Computed values

MgF2 (space group C2/m)
functional: r²SCAN+rVV10
lowest optical vibration at Γ: 34 cm⁻¹
highest vibration at Γ, with the longitudinal shift: 633 cm⁻¹

ordered Rb0.5K0.5IO2F2 (space group P2_1, monoclinic)
functional: r²SCAN+rVV10
lowest optical vibration at Γ: 38 cm⁻¹
highest vibration at Γ, with the longitudinal shift: 850 cm⁻¹
mean frequency of the polar vibrations: 81 cm⁻¹

Pb2SeBr2 (space group Pnma, orthorhombic)
functional: r²SCAN+rVV10
lowest optical vibration at Γ: 18 cm⁻¹
highest vibration at Γ, with the longitudinal shift: 167 cm⁻¹
mean frequency of the polar vibrations: 41 cm⁻¹

beryllium fluoride (BeF2) (space group P6_3mc, hexagonal)
functional: r²SCAN+rVV10
lowest optical vibration at Γ: 49 cm⁻¹
highest vibration at Γ, with the longitudinal shift: 980 cm⁻¹

Bi2O2S (space group Cmce, orthorhombic)
functional: r²SCAN+rVV10
lowest optical vibration at Γ: -4 cm⁻¹
highest vibration at Γ, with the longitudinal shift: 544 cm⁻¹

Zn2NH2Br3 (space group Pc, monoclinic)
functional: r²SCAN+rVV10
lowest optical vibration at Γ: 42 cm⁻¹
highest vibration at Γ, with the longitudinal shift: 3487 cm⁻¹
mean frequency of the polar vibrations: 111 cm⁻¹

Cu2TeS3 (space group Cc)
functional: r²SCAN+rVV10
lowest optical vibration at Γ: 46 cm⁻¹
highest vibration at Γ, with the longitudinal shift: 344 cm⁻¹

calcium yttrium copper silicide (Ca3Y6Cu5Si5) (space group P-6m2, hexagonal)
functional: DFT (PBEsol)
lowest optical vibration at Γ: 29 cm⁻¹
highest vibration at Γ, without the longitudinal shift: 353 cm⁻¹
frequency of Ca in step with its own copies: 78 cm⁻¹

KLi2ThP2 (space group R-3m)
functional: r2SCAN meta-GGA
lowest optical vibration at Γ: 28 cm⁻¹
highest vibration at Γ, without the longitudinal shift: 420 cm⁻¹
frequency of K in step with its own copies: 70 cm⁻¹

rucklidgeite (PbBi2Te4) (space group R-3m)
functional: r²SCAN+rVV10
lowest optical vibration at Γ: 29 cm⁻¹
highest vibration at Γ, with the longitudinal shift: 143 cm⁻¹
mean frequency of the polar vibrations: 60 cm⁻¹

ZnAl2SiP4 (space group Pmn21)
functional: r²SCAN+rVV10
lowest optical vibration at Γ: 87 cm⁻¹
highest vibration at Γ, with the longitudinal shift: 517 cm⁻¹

bismuth tin sulfide (Bi2SnS4) (space group R-3m, rhombohedral)
functional: r²SCAN+rVV10
lowest optical vibration at Γ: 31 cm⁻¹
highest vibration at Γ, with the longitudinal shift: 264 cm⁻¹
mean frequency of the polar vibrations: 74 cm⁻¹

Mg2TlSbTe4 (space group R-3m, rhombohedral)
functional: r²SCAN+rVV10
lowest optical vibration at Γ: -51 cm⁻¹
highest vibration at Γ, with the longitudinal shift: 245 cm⁻¹

lithium strontium aluminum antimonide (LiSrAlSb2) (space group I-4m2, tetragonal)
functional: r²SCAN+rVV10
lowest optical vibration at Γ: 71 cm⁻¹
highest vibration at Γ, with the longitudinal shift: 359 cm⁻¹
mean frequency of the polar vibrations: 81 cm⁻¹

AgAlGe (space group Ama2)
functional: r2SCAN meta-GGA
lowest optical vibration at Γ: 38 cm⁻¹
highest vibration at Γ, without the longitudinal shift: 202 cm⁻¹

MgIn2Se4 (space group Fd-3m)
functional: r²SCAN+rVV10
lowest optical vibration at Γ: 42 cm⁻¹
highest vibration at Γ, with the longitudinal shift: 296 cm⁻¹